Computed values

| compound | space group | case | functional | result |
|---|---|---|---|---|
| Ni4Si | I4/m | - | DFT (r2SCAN) | phonon-limited resistivity at 300 K along the best direction in r2SCAN, with any correction for spin-orbit coupling 9.86 μΩ cm |
| pentaniobium trisilicide (Nb$_{5}$Si$_{3}$) | No. 140 | - | DFT (r2SCAN) | phonon-limited resistivity at 300 K along the best direction in r2SCAN, with any correction for spin-orbit coupling 50.39 μΩ cm |
| Sc6S5 | C2/m | - | DFT (r2SCAN) | phonon-limited resistivity at 300 K along the best direction in r2SCAN, with any correction for spin-orbit coupling 61.50 μΩ cm |
| MoB3 | R-3m | - | DFT (r2SCAN) | phonon-limited resistivity at 300 K along the best direction in r2SCAN, with any correction for spin-orbit coupling 19.31 μΩ cm |
| B1 yttrium monosulfide | - | - | DFT (r2SCAN) | phonon-limited resistivity at 300 K along the best direction in r2SCAN, with any correction for spin-orbit coupling 23.49 μΩ cm; product of density and phonon-limited resistivity at 300 K 111.9 μΩ cm g/cm³ |
| Al2 C1 O1 Ti4 | No. 164 | spin-orbit: if heavy | DFT (r2SCAN) | phonon-limited resistivity at 300 K along the best direction in r2SCAN, with any correction for spin-orbit coupling 27.06 μΩ cm; ratio of the highest to the lowest resistivity by direction in r2SCAN, with any correction for spin-orbit coupling 5.18; phonon-limited resistivity at 77 K by Ziman's formula in r2SCAN, with any correction for spin-orbit coupling 2.95 μΩ cm; rise of the phonon-limited resistivity with temperature at 300 K in r2SCAN, with any correction for spin-orbit coupling 0.424 % per K; Drude lifetime of the electrons at 300 K in r2SCAN, with any correction for spin-orbit coupling 16.7 fs; plasma energy in r2SCAN, with any correction for spin-orbit coupling 2.81 eV |
| Sr1 Zn5 | No. 191 | - | DFT (r2SCAN) | phonon-limited resistivity at 300 K along the best direction in r2SCAN, with any correction for spin-orbit coupling 11.29 μΩ cm |
| cobalt digermanide (CoGe$_{2}$) | No. 64 | - | DFT (r2SCAN) | phonon-limited resistivity at 300 K along the best direction in r2SCAN, with any correction for spin-orbit coupling 12.64 μΩ cm |